DFT results

According to HSE06 hybrid DFT, the (110) face of tetragonal SrCaMo2O8 (space group I-4m2) (top layer 2 O, then CaMo, from the bulk band edges) has an ionisation energy of 9.19 eV.
According to r2SCAN meta-GGA, the (W_{Mo} + Se_{S}) complex in 2H-MoS2 has a minimum energy found with respect to the nearest pair for charge 0 and defect–defect distance 3.98 Å of -0.03 eV, a minimum energy found with respect to the nearest pair for charge 0 and defect–defect distance 4.61 Å of -0.03 eV and a minimum energy found with respect to the nearest pair for charge 0 and defect–defect distance 5.08 Å of -0.03 eV.
According to r2SCAN with HSE06 band edges, the Mo_{V} defect in monoclinic NaVO2F2 (space group P2_1) (remark: further charges may be stable; Its formation energy is below zero at every Fermi level, so either the crystal takes up this defect in bulk, or a competing phase that would limit it isn't listed) has a number of unpaired electrons in the +1 charge state of 0.00 and a number of unpaired electrons in the 0 charge state of 1.
At the r2SCAN with HSE06 band edges level, the S_{Zn} defect in orthorhombic ordered Hg0.5Zn0.5S (space group Pmn2_1) (in the growth environment that most promotes this defect) shows an E_f(q = +2, E_F = E_VBM) of 1.12 eV, an E_f(q = +1, E_F = E_VBM) of 1.14 eV, an E_f(q = 0, E_F = E_VBM) of 1.62 eV, an E_f(q = -1, E_F = E_VBM) of 2.90 eV and an E_f(q = -2, E_F = E_VBM) of 3.96 eV.
At the HSE06 hybrid DFT level, the Br_{Se} defect in trigonal InSiSe3 (space group P-31m) (remark: further charges may be stable) shows a trap level E_t − E_v (0/+) of 1.62 eV and a trap depth E_c − E_t (0/+) of 0.01 eV.
At the r2SCAN meta-GGA level, a random substitutional alloy of CoSnTa (space group I4/mcm) shows a mean abs. μ_spin in Co spheres of 0.44 μ_B.
According to r2SCAN+rVV10 with HSE06 band edges, the Li_{Hg} defect in tetragonal Mg2HgCdSe4 (space group I-42m) (in the growth environment that most promotes this defect) (remark: further charges may be stable) has an E_f(q = +1, E_F = E_VBM) of 1.09 eV, an E_f(q = 0, E_F = E_VBM) of 0.98 eV and an E_f(q = -1, E_F = E_VBM) of 1.35 eV.
At the r2SCAN with HSE06 band edges level, interstitial Mo in 4H-SiC (space group P63mc) shows a Franck-Condon shift d_FC for capture of a hole by a center of charge 0 of 0.38 eV, a ⟨ħω⟩ (h⁺ capture, initial q = 0) of 79 meV, a Huang–Rhys factor (lower bound) for hole capture in the 0 charge state of 4.9, a classical activation energy for non-radiative capture of a hole by the defect with charge 0 of 1.68 eV, a PL peak position for radiative hole capture by the 0 charge state of 1.61 eV and a FWHM at 300 K of the luminescence from hole capture by a centre of charge 0 of 0.43 eV.